First-principles data

compound	space group	method	remark	result
Tm₄Ir₇Ge₆	Im3̄m	DFT-r2SCAN	-	volume-normalized absorption cross section of a small nanosphere in water (400–700 nm) 7.7 μm²/μm³; volume-normalized absorption cross section of a small nanosphere in water (700–1350 nm) 3.1 μm²/μm³
C₁₉H₁₃Cl₂NO₂S	P1̄	DFT-HSE06	-	computed E_gap 3.9 eV
Gd₂YNiPt₂Sn₃	Amm2	DFT-r2SCAN	-	Gd 5d orbital occupancy per atom 2.2; occupied Gd 5d band center relative to the Fermi level -2.87 eV; Gd 4f orbital occupancy per atom 7.1; occupied Gd 4f band center relative to the Fermi level -5.38 eV; Y 4d orbital occupancy per atom 2.1; occupied Y 4d band center relative to the Fermi level -2.81 eV
Sr4MgRe2O12	R-3m	DFT-r2SCAN	-	average net Bader charge per Sr atom 1.66 e; average net Bader charge per Mg atom 1.76 e; average net Bader charge per Re atom 3.10 e; average net Bader charge per O atom -1.22 e
distorted infinite-layer CaFeO₂	-	r2SCAN+U	-	formation energy relative to the convex hull 35 meV atom⁻¹; calculated density 4.15 g/cm^3
Ag2SiF8	C2/m	DFT-r2SCAN	-	m_e* (6° from [001]) 3.0 mₑ; electron effective mass along the b axis 5.0 mₑ; effective mass of electrons at an angle of 6° to the normal of the (100) plane 12 mₑ
NaTlFe₂Cl₈	C2/m	r2SCAN+U+rVV10	-	hole mass along an axis tilted 16° from [101̄] 7.2 mₑ; hole mass along the b-axis 9.2 mₑ; hole mass along an axis tilted 21° from [101] 21 mₑ
Li₂CaHfCl₈	P1̄	r2SCAN+rVV10	-	average electron effective mass 2.10 mₑ
Nb3C2	R-3c	DFT-r2SCAN	-	G-modulus 132 GPa; Young's modulus E 339 GPa; Poisson's coefficient ν 0.29; calculated density 7.73 g/cm^3; B 267 GPa; universal elastic anisotropy (A_U) 0.00
CsMgAt₃	P6₃/mmc	r2SCAN+rVV10	-	Cs 5p orbital occupancy per atom 6.0; Cs 5p-band center vs. VBM (occupied states) -8.13 eV; At 6p orbital occupancy per atom 5.6; At 6p-band center vs. VBM (occupied states) -1.54 eV
Y₂Mg₂Zn₁₅	R3̄m	DFT-r2SCAN	-	Zn–Zn nearest-neighbor distance 2.54 Å; shortest Mg–Zn bond length 2.72 Å; shortest Y–Zn bond length 3.13 Å
La₄Y₃ScS₈	R3̄m	DFT-r2SCAN	-	average net Bader charge per La atom 1.46 e; average net Bader charge per Y atom 1.81 e; average net Bader charge per Sc atom 1.68 e; average net Bader charge per S atom -1.62 e
LaZnIn₂	Cmcm	DFT-r2SCAN	-	intensity reflection coefficient at 450 nm 60 %; intensity reflection coefficient at 550 nm 59 %; intensity reflection coefficient at 633 nm 60 %; intensity reflection coefficient at 650 nm 60 %
AlVMoO₆	P4₂nm	r2SCAN+U	-	K/G 1.88; longitudinal acoustic velocity 9.25 km s⁻¹; shear sound velocity 5.16 km s⁻¹; mean acoustic wave velocity 5.74 km s⁻¹; Debye temp. 795 K; amorphous limit of the lattice thermal conductivity 2.4 W m⁻¹ K⁻¹
Sr₄IrAu	P4/mmm	DFT-r2SCAN	metallic, and in good metals electrons carry most of the heat	K/G 2.51; longitudinal acoustic velocity 2.97 km s⁻¹; shear sound velocity 1.52 km s⁻¹; mean acoustic wave velocity 1.70 km s⁻¹; Debye temp. 156 K; amorphous limit of the lattice thermal conductivity 0.32 W m⁻¹ K⁻¹
Mg(NH₃)₂I₂	C2/m	r2SCAN+rVV10	-	average Bader volume of Mg 6.0 Å³; average Bader volume of N 17.1 Å³; average Bader volume of H 4.1 Å³; average Bader volume of I 50.3 Å³